transition-state theory on optB88-vdW//r2SCAN+rVV10 run on a-SiO2 with a surface OH coverage of 4.1 per nm², reaction O-H* + MoO2Cl2 → O-MoO2Cl* + HCl at a full inhibitor layer of CF3COOH (bound by CF3COOH + OH* → C2O2F3* + H2O; 3.4 per nm²), less one molecule per cell,, lateral cell area 1.45 nm², under 10 Pa of gas (remark: not checked against measurements; one patch of a glass that a learned potential made; the slab has a lower form; with estimated vibrations) finished: base-10 logarithm of the per-site net rate in s⁻¹ at 250 °C, assuming no competing reactions = -3.7, base-10 logarithm of the per-site net rate in s⁻¹ at 400 °C, assuming no competing reactions = -3.1, base-10 logarithm of the per-site net rate in s⁻¹ at 550 °C, assuming no competing reactions = -2.7